Computed values

- MgZnO2, Pmc2₁ phase, with 6.25% of Mg replaced by Ce (1.3 × 10^21 cm^-3), ordered alloy, periodic array of neutral dopants, at the undoped r2SCAN lattice, no spin-orbit coupling: HSE06 on r2SCAN geometries (remark: not checked against measurements) calculated mean energy of the majority-spin impurity band in the gap (above the valence band edge) 2.44 eV, calculated bottom of the majority-spin impurity band in the gap (above the valence band edge) 2.43 eV, calculated top of the majority-spin impurity band in the gap (above the valence band edge) 2.44 eV, filling of the majority-spin impurity band in the gap 100 %, share on Ce of the majority-spin impurity band in the gap 98 %, share on Ce's neighbors of the majority-spin impurity band in the gap 0.0 %
- cubic BN (F-43m) with C/(C+B) = 1.56% (1.3×10²¹ cm⁻³), periodic array of neutral dopants, at the undoped r2SCAN lattice, site symmetry 3m, no spin-orbit coupling: DFT (r2SCAN) (remark: not checked against measurements) calculated mean energy of the majority-spin impurity band in the gap (above the valence band edge) 3.38 eV, calculated bottom of the majority-spin impurity band in the gap (above the valence band edge) 3.18 eV, calculated top of the majority-spin impurity band in the gap (above the valence band edge) 3.46 eV, filling of the majority-spin impurity band in the gap 100 %, share on C of the majority-spin impurity band in the gap 45 %, share on C's neighbors of the majority-spin impurity band in the gap 33 %
- W-doped Zn2SnO4 (P4122), 12.5% W_Sn, 1.5×10²¹ cm⁻³, periodic array of neutral dopants, at the undoped r2SCAN lattice, no spin-orbit coupling: HSE06 on r2SCAN geometries (remark: not checked against measurements) calculated mean energy of the majority-spin impurity band in the gap (above the valence band edge) 2.98 eV, calculated bottom of the majority-spin impurity band in the gap (above the valence band edge) 2.86 eV, calculated top of the majority-spin impurity band in the gap (above the valence band edge) 3.10 eV, filling of the majority-spin impurity band in the gap 100 %, share on W of the majority-spin impurity band in the gap 74 %, share on W's neighbors of the majority-spin impurity band in the gap 15 %
- cubic SrTiO3 (Pm-3m) with Mo on 3.7% of the Ti sites (6.2×10²⁰ cm⁻³), periodic array of neutral dopants, at the undoped r2SCAN lattice, site symmetry 4/mmm, no spin-orbit coupling: LAK on r2SCAN geometries (remark: not checked against measurements; another form is close in energy, and other methods may prefer it) calculated mean energy of the majority-spin impurity band in the gap (above the valence band edge) 2.01 eV, calculated bottom of the majority-spin impurity band in the gap (above the valence band edge) 1.87 eV, calculated top of the majority-spin impurity band in the gap (above the valence band edge) 2.10 eV, filling of the majority-spin impurity band in the gap 100 %, share on Mo of the majority-spin impurity band in the gap 58 %, share on Mo's neighbors of the majority-spin impurity band in the gap 15 %
- heavily thallium-doped ZnO (P63mc, 2.78% of the zinc replaced, 1.2×10²¹ dopant atoms/cm³), periodic array of neutral dopants, at the undoped r2SCAN lattice, no spin-orbit coupling: HSE06 on r2SCAN geometries (remark: not checked against measurements; its carriers are neither clearly free nor bound) calculated mean energy of the majority-spin impurity band in the gap (above the valence band edge) 2.12 eV, calculated bottom of the majority-spin impurity band in the gap (above the valence band edge) 1.62 eV, calculated top of the majority-spin impurity band in the gap (above the valence band edge) 2.22 eV, filling of the majority-spin impurity band in the gap 100 %, share on Tl of the majority-spin impurity band in the gap 34 %, share on Tl's neighbors of the majority-spin impurity band in the gap 42 %
- HfS2:Nb (space group P-3m1) with Nb substituting 11.1% of Hf, [Nb_Hf] = 1.7×10²¹ cm⁻³, bulk layered crystal, periodic array of neutral dopants, at the undoped r2SCAN+rVV10 lattice, no spin-orbit coupling: r2SCAN on r2SCAN+rVV10 geometries (remark: not checked against measurements; its carriers are neither clearly free nor bound) calculated mean energy of the majority-spin impurity band in the gap (above the valence band edge) 1.10 eV, calculated bottom of the majority-spin impurity band in the gap (above the valence band edge) 0.79 eV, calculated top of the majority-spin impurity band in the gap (above the valence band edge) 1.38 eV, filling of the majority-spin impurity band in the gap 33 %, share on Nb of the majority-spin impurity band in the gap 59 %, share on Nb's neighbors of the majority-spin impurity band in the gap 16 %
- AlAs:C (F-43m, N_C = 3.4×10²⁰ cm⁻³, 1.56% of Al sites), periodic array of neutral dopants, at the undoped r2SCAN lattice, no spin-orbit coupling: DFT (r2SCAN) (remark: not checked against measurements) calculated mean energy of the majority-spin impurity band in the gap (above the valence band edge) 1.16 eV, calculated bottom of the majority-spin impurity band in the gap (above the valence band edge) 0.84 eV, calculated top of the majority-spin impurity band in the gap (above the valence band edge) 1.24 eV, filling of the majority-spin impurity band in the gap 83 %, share on C of the majority-spin impurity band in the gap 23 %, share on C's neighbors of the majority-spin impurity band in the gap 40 %
- 2H-MoSe2 (P63/mmc) with Cl on 2.08% of the Se sites (6.7×10²⁰ cm⁻³), bulk layered crystal, periodic array of neutral dopants, at the undoped r2SCAN+rVV10 lattice, site symmetry 3m, no spin-orbit coupling: LAK on r2SCAN+rVV10 geometries (remark: not checked against measurements; another form is close in energy, and other methods may prefer it; its carriers are neither clearly free nor bound) calculated mean energy of the majority-spin impurity band in the gap (above the valence band edge) 1.03 eV, calculated bottom of the majority-spin impurity band in the gap (above the valence band edge) 0.86 eV, calculated top of the majority-spin impurity band in the gap (above the valence band edge) 1.11 eV, filling of the majority-spin impurity band in the gap 53 %, share on Cl of the majority-spin impurity band in the gap 5 %, share on Cl's neighbors of the majority-spin impurity band in the gap 60 %
- P-4m2 phase of InAlP2 with germanium substituted for 3.12% of its indium atoms (3.4×10²⁰ dopants per cm³), ordered alloy, periodic array of neutral dopants, at the undoped r2SCAN lattice, no spin-orbit coupling: LAK on r2SCAN geometries (remark: not checked against measurements) calculated mean energy of the majority-spin impurity band in the gap (above the valence band edge) 1.82 eV, calculated bottom of the majority-spin impurity band in the gap (above the valence band edge) 1.58 eV, calculated top of the majority-spin impurity band in the gap (above the valence band edge) 1.92 eV, filling of the majority-spin impurity band in the gap 98 %, share on Ge of the majority-spin impurity band in the gap 28 %, share on Ge's neighbors of the majority-spin impurity band in the gap 44 %
- Al-doped 4H-SiC (P6₃mc, 0.781% of C sites substituted, 3.8×10²⁰ cm⁻³), periodic array of neutral dopants, site beside 4 Si (quasi-cubic), at the undoped r2SCAN lattice, site symmetry 3m, no spin-orbit coupling: LAK on r2SCAN geometries (remark: not checked against measurements; another form is close in energy, and other methods may prefer it) calculated mean energy of the majority-spin impurity band in the gap (above the valence band edge) 0.95 eV, calculated bottom of the majority-spin impurity band in the gap (above the valence band edge) 0.72 eV, calculated top of the majority-spin impurity band in the gap (above the valence band edge) 1.12 eV, filling of the majority-spin impurity band in the gap 100 %, share on Al of the majority-spin impurity band in the gap 21 %, share on Al's neighbors of the majority-spin impurity band in the gap 30 %
- O-doped InAlP2 (P4̅m2), 6.25% O_P, 1.4×10²¹ cm⁻³, ordered alloy, periodic array of neutral dopants, at the undoped r2SCAN lattice, no spin-orbit coupling: HSE06 on r2SCAN geometries (remark: not checked against measurements) calculated mean energy of the majority-spin impurity band in the gap (above the valence band edge) 0.62 eV, calculated bottom of the majority-spin impurity band in the gap (above the valence band edge) 0.24 eV, calculated top of the majority-spin impurity band in the gap (above the valence band edge) 0.68 eV, filling of the majority-spin impurity band in the gap 100 %, share on O of the majority-spin impurity band in the gap 10 %, share on O's neighbors of the majority-spin impurity band in the gap 41 %
- 3C-SiC (space group F-43m) doped with 3.0×10²¹ cm⁻³ V occupying 6.25% of the Si sites, periodic array of neutral dopants, at the undoped r2SCAN lattice, site symmetry -42m, no spin-orbit coupling: DFT (r2SCAN) (remark: not checked against measurements; another form is close in energy, and other methods may prefer it) calculated mean energy of the majority-spin impurity band in the gap (above the valence band edge) 1.39 eV, calculated bottom of the majority-spin impurity band in the gap (above the valence band edge) 1.29 eV, calculated top of the majority-spin impurity band in the gap (above the valence band edge) 1.49 eV, filling of the majority-spin impurity band in the gap 100 %, share on V of the majority-spin impurity band in the gap 82 %, share on V's neighbors of the majority-spin impurity band in the gap 4 %
- α-Ga2O3 (R-3c) doped with W on 1.56% of the Ga sites (6.5×10²⁰ cm⁻³), periodic array of neutral dopants, at the undoped r2SCAN lattice, no spin-orbit coupling: TASK on r2SCAN geometries (remark: not checked against measurements) calculated mean energy of the majority-spin impurity band in the gap (above the valence band edge) 3.80 eV, calculated bottom of the majority-spin impurity band in the gap (above the valence band edge) 3.77 eV, calculated top of the majority-spin impurity band in the gap (above the valence band edge) 3.87 eV, filling of the majority-spin impurity band in the gap 100 %, share on W of the majority-spin impurity band in the gap 79 %, share on W's neighbors of the majority-spin impurity band in the gap 13 %